Computed values

tungsten at the [1-10] tilt Σ11 (113) symmetric coincidence-site-lattice grain boundary in FCC Ir, substituting on the most open Ir site, one solute atom per 0.86 nm² / r2SCAN (remark: this method missed its lab check) / segregation energy from a substitutional site in bulk Ir (negative if bound) 0.09 eV